First-principles data

DD-PBE0 on HSE06 geometries gives N replacing O paired with a vacancy on the O sublattice (NO–VO) in monoclinic hafnium oxide (P2<sub>1</sub>/c, #14) (charge 0, spin 1/2, on the O site with 4 Hf at a mean 2.20 Å and the O site with 3 Hf at a mean 2.08 Å, about C1 symmetry, nucleus: Hf with 5 O at 2.07 to 2.17 Å and 1 N at 2.12 Å, 4.1 Å from the atom with the most spin) (remark: hardly checked against measurements for such a metal; the orbital term is left out, and may be large; the isotropic part lacks core polarization) an isotropic hyperfine coupling constant of ¹⁷⁷Hf of 65.0 MHz and a ¹⁷⁷Hf dipolar HFC A<sub>dip</sub> (A∥ = A<sub>iso</sub> + 2A_dip) of 6.47 MHz.